First-principles data

With r2SCAN meta-GGA, we obtain for Ti₄NbSiSb₂ (space group I4/mcm, tetragonal) a field gradient Vzz (Sb) of 14.9 ×10²¹ V/m², a field gradient's asymmetry (Sb) of 0.45, a quadrupole coupling size (Sb) of 195 MHz and a highest NQR line (Sb) of 56.5 MHz.

With r2SCAN+U+rVV10, we obtain for manganese tetrafluoride (space group Pnma, orthorhombic) a field gradient Vzz (Mn) of 7.79 ×10²¹ V/m², a field gradient's asymmetry (Mn) of 0.28, a quadrupole coupling size (Mn) of 62.2 MHz and a highest NQR line (Mn) of 18.4 MHz.

With r2SCAN meta-GGA, we obtain for Rb4BaU3O12 (space group Im-3m) a field gradient Vzz (Rb) of 4.56 ×10²¹ V/m², a field gradient's asymmetry (Rb) of 0.00, a quadrupole coupling size (Rb) of 14.7 MHz, a highest NQR line (Rb) of 7.36 MHz, a field gradient Vzz (Ba) of 0.00 ×10²¹ V/m² and a field gradient Vzz (U) of 41.7 ×10²¹ V/m².

With r2SCAN+U, we obtain for Ba2Cu2CrF12 (space group P-1) a field gradient Vzz (Ba) of -2.94 ×10²¹ V/m², a field gradient's asymmetry (Ba) of 0.80, a quadrupole coupling size (Ba) of 16.8 MHz, a highest NQR line (Ba) of 9.24 MHz, a field gradient Vzz (Cu) of -19.3 ×10²¹ V/m² and a field gradient's asymmetry (Cu) of 0.75.

Calculations on barium manganite (space group P6₃cm, hexagonal) with r2SCAN+U yield a field gradient Vzz (Ba) of 10.3 ×10²¹ V/m², a field gradient's asymmetry (Ba) of 0.10, a quadrupole coupling size (Ba) of 58.7 MHz and a highest NQR line (Ba) of 29.4 MHz.

With r2SCAN+U+rVV10, we obtain for TlAgMn₂Br₈ (space group P3̄, trigonal) a field gradient Vzz (Tl) of -1.47 ×10²¹ V/m², a field gradient's asymmetry (Tl) of 0.00, a field gradient Vzz (Ag) of -1.16 ×10²¹ V/m², a field gradient's asymmetry (Ag) of 0.00, a field gradient Vzz (Mn) of -0.22 ×10²¹ V/m² and a field gradient's asymmetry (Mn) of 0.00.

With r2SCAN+rVV10, we obtain for C₂₀H₁₂ClNO₄S (space group P1̄, triclinic) a field gradient Vzz (N) of -6.53 ×10²¹ V/m², a field gradient's asymmetry (N) of 0.18, a quadrupole coupling size (N) of 3.23 MHz, a highest NQR line (N) of 2.57 MHz, a field gradient Vzz (S) of -19.5 ×10²¹ V/m² and a field gradient's asymmetry (S) of 0.95.

Calculations on Pd6SbAs2 (space group C2/m) with r2SCAN meta-GGA yield a field gradient Vzz (Sb) of -13.3 ×10²¹ V/m², a field gradient's asymmetry (Sb) of 0.42, a quadrupole coupling size (Sb) of 175 MHz, a highest NQR line (Sb) of 50.8 MHz, a field gradient Vzz (As) of -5.67 ×10²¹ V/m² and a field gradient's asymmetry (As) of 0.90.

With r2SCAN meta-GGA, we obtain for RhZn₃ (space group I4/mmm, tetragonal) a field gradient Vzz (Rh) of -0.90 ×10²¹ V/m² and a field gradient's asymmetry (Rh) of 0.00.

With r2SCAN meta-GGA, we obtain for BaPb3Br4F4 (space group P4mm) a field gradient Vzz (Ba) of 1.78 ×10²¹ V/m², a field gradient's asymmetry (Ba) of 0.00, a quadrupole coupling size (Ba) of 10.1 MHz and a highest NQR line (Ba) of 5.07 MHz.

Calculations on CsRbBeI₄ (space group P2₁/m, monoclinic) with r2SCAN+rVV10 yield a field gradient Vzz (Cs) of 2.10 ×10²¹ V/m², a field gradient's asymmetry (Cs) of 0.56, a quadrupole coupling size (Cs) of 0.174 MHz, a highest NQR line (Cs) of 0.036 MHz, a field gradient Vzz (Rb) of 2.10 ×10²¹ V/m² and a field gradient's asymmetry (Rb) of 0.91.

With r2SCAN+rVV10, we obtain for Rh₂Bi₅ (space group C2/c, monoclinic) a field gradient Vzz (Rh) of 1.56 ×10²¹ V/m² and a field gradient's asymmetry (Rh) of 0.55.

With r2SCAN meta-GGA, we obtain for MgRu₄Sn₆ (space group I4̄2m, tetragonal) a field gradient Vzz (Mg) of 1.42 ×10²¹ V/m², a field gradient's asymmetry (Mg) of 0.00, a quadrupole coupling size (Mg) of 6.84 MHz, a highest NQR line (Mg) of 2.05 MHz, a field gradient Vzz (Ru) of 8.04 ×10²¹ V/m² and a field gradient's asymmetry (Ru) of 0.64.

Calculations on ortho-II YBCO6.5 with r2SCAN meta-GGA yield a field gradient Vzz (Ba) of 12.7 ×10²¹ V/m², a field gradient's asymmetry (Ba) of 0.35, a quadrupole coupling size (Ba) of 72.6 MHz, a highest NQR line (Ba) of 37.0 MHz, a field gradient Vzz (Y) of -2.00 ×10²¹ V/m² and a field gradient's asymmetry (Y) of 0.54.

With r2SCAN meta-GGA, we obtain for BaPd4Si4 (space group I4/m) a field gradient Vzz (Ba) of 12.8 ×10²¹ V/m², a field gradient's asymmetry (Ba) of 0.00, a quadrupole coupling size (Ba) of 72.9 MHz, a highest NQR line (Ba) of 36.4 MHz, a field gradient Vzz (Pd) of 7.49 ×10²¹ V/m² and a field gradient's asymmetry (Pd) of 0.20.

Calculations on La₄YSe₇ (space group Cm, monoclinic) with r2SCAN+rVV10 yield a field gradient Vzz (Y) of -0.91 ×10²¹ V/m² and a field gradient's asymmetry (Y) of 0.66.

Calculations on Ni₅SbTe₂ (space group I4/mmm, tetragonal) with r2SCAN+rVV10 yield a field gradient Vzz (Sb) of -2.92 ×10²¹ V/m², a field gradient's asymmetry (Sb) of 0.00, a quadrupole coupling size (Sb) of 38.3 MHz, a highest NQR line (Sb) of 11.5 MHz, a field gradient Vzz (Te) of -5.78 ×10²¹ V/m² and a field gradient's asymmetry (Te) of 0.00.

With r2SCAN meta-GGA, we obtain for TbRhZn (space group Pnma, orthorhombic) a field gradient Vzz (Rh) of -8.04 ×10²¹ V/m², a field gradient's asymmetry (Rh) of 0.77, a field gradient Vzz (Zn) of -2.35 ×10²¹ V/m², a field gradient's asymmetry (Zn) of 0.37, a quadrupole coupling size (Zn) of 6.94 MHz and a highest NQR line (Zn) of 2.03 MHz.

With r2SCAN meta-GGA, we obtain for CoIr (space group Pmma, orthorhombic) a field gradient Vzz (Co) of 1.55 ×10²¹ V/m², a field gradient's asymmetry (Co) of 0.60, a quadrupole coupling size (Co) of 15.7 MHz and a highest NQR line (Co) of 3.24 MHz.

With r2SCAN+rVV10, we obtain for FrRb₄Br₅ (space group Immm, orthorhombic) a field gradient Vzz (Fr) of 9.78 ×10²¹ V/m² and a field gradient's asymmetry (Fr) of 0.55.

Calculations on Li₃MnAsO₆ (space group C2, monoclinic) with r2SCAN+U yield a field gradient Vzz (Mn) of 1.52 ×10²¹ V/m², a field gradient's asymmetry (Mn) of 0.55, a quadrupole coupling size (Mn) of 12.1 MHz, a highest NQR line (Mn) of 3.46 MHz, a field gradient Vzz (As) of 2.37 ×10²¹ V/m² and a field gradient's asymmetry (As) of 0.16.

Calculations on BaCu(CO₃)F₂ (space group P6₃/m, hexagonal) with r2SCAN+U yield a field gradient Vzz (Ba) of -1.40 ×10²¹ V/m², a field gradient's asymmetry (Ba) of 0.00, a quadrupole coupling size (Ba) of 8.01 MHz, a highest NQR line (Ba) of 4.01 MHz, a field gradient Vzz (Cu) of 25.7 ×10²¹ V/m² and a field gradient's asymmetry (Cu) of 0.00.

Calculations on Fr(NH₃)₂NH₂ (space group C222₁, orthorhombic) with r2SCAN+rVV10 yield a field gradient Vzz (Fr) of -21.8 ×10²¹ V/m² and a field gradient's asymmetry (Fr) of 0.98.

With r2SCAN meta-GGA, we obtain for Ag₃NSeO₃ (space group R3c, rhombohedral) a field gradient Vzz (Se) of -9.03 ×10²¹ V/m², a field gradient's asymmetry (Se) of 0.00, a field gradient Vzz (O) of 16.5 ×10²¹ V/m², a field gradient's asymmetry (O) of 0.34, a quadrupole coupling size (O) of 10.2 MHz and a highest NQR line (O) of 3.01 MHz.

With r2SCAN meta-GGA, we obtain for Ag₂GaAl₄ (space group R3̄m, rhombohedral) a field gradient Vzz (Ag) of -2.12 ×10²¹ V/m², a field gradient's asymmetry (Ag) of 0.00, a field gradient Vzz (Ga) of -6.48 ×10²¹ V/m², a field gradient's asymmetry (Ga) of 0.00, a quadrupole coupling size (Ga) of 26.8 MHz and a highest NQR line (Ga) of 13.4 MHz.

With r2SCAN+U+rVV10, we obtain for O1-cobalt dioxide (space group P3̄m1, trigonal) a field gradient Vzz (Co) of 12.3 ×10²¹ V/m², a field gradient's asymmetry (Co) of 0.86, a quadrupole coupling size (Co) of 125 MHz, a highest NQR line (Co) of 24.6 MHz, a field gradient Vzz (O) of -2.57 ×10²¹ V/m² and a field gradient's asymmetry (O) of 0.01.

Calculations on Sr₂PdCu₄Ga₃ (space group P4̄m2, tetragonal) with r2SCAN meta-GGA yield a field gradient Vzz (Sr) of -0.49 ×10²¹ V/m², a field gradient's asymmetry (Sr) of 0.12, a quadrupole coupling size (Sr) of 3.63 MHz, a highest NQR line (Sr) of 0.604 MHz, a field gradient Vzz (Pd) of 2.80 ×10²¹ V/m² and a field gradient's asymmetry (Pd) of 0.00.

With r2SCAN meta-GGA, we obtain for CaYGa (space group Cmcm, orthorhombic) a field gradient Vzz (Ga) of -3.85 ×10²¹ V/m², a field gradient's asymmetry (Ga) of 0.07, a quadrupole coupling size (Ga) of 15.9 MHz and a highest NQR line (Ga) of 7.97 MHz.

With r2SCAN meta-GGA, we obtain for TaVAl (space group Imma, orthorhombic) a field gradient Vzz (Ta) of -6.82 ×10²¹ V/m², a field gradient's asymmetry (Ta) of 0.00, a quadrupole coupling size (Ta) of 523 MHz, a highest NQR line (Ta) of 112 MHz, a field gradient Vzz (V) of 1.61 ×10²¹ V/m² and a field gradient's asymmetry (V) of 0.29.

Calculations on Y3Si2O8Cl (space group Pnma) with r2SCAN meta-GGA yield a field gradient Vzz (Si) of 2.49 ×10²¹ V/m², a field gradient's asymmetry (Si) of 0.87, a field gradient Vzz (Cl) of -6.46 ×10²¹ V/m², a field gradient's asymmetry (Cl) of 0.65, a quadrupole coupling size (Cl) of 12.8 MHz and a highest NQR line (Cl) of 6.82 MHz.

With r2SCAN+U+rVV10, we obtain for NiMn₂Cl₆ (space group C2/m, monoclinic) a field gradient Vzz (Ni) of -0.92 ×10²¹ V/m², a field gradient's asymmetry (Ni) of 0.06, a quadrupole coupling size (Ni) of 3.60 MHz, a highest NQR line (Ni) of 1.80 MHz, a field gradient Vzz (Mn) of 0.90 ×10²¹ V/m² and a field gradient's asymmetry (Mn) of 0.39.

Calculations on LaCuBi₂ (space group P4/nmm, tetragonal) with r2SCAN+rVV10 yield a field gradient Vzz (La) of -0.48 ×10²¹ V/m², a field gradient's asymmetry (La) of 0.00, a quadrupole coupling size (La) of 2.40 MHz, a highest NQR line (La) of 0.515 MHz, a field gradient Vzz (Cu) of 0.07 ×10²¹ V/m² and a field gradient's asymmetry (Cu) of 0.00.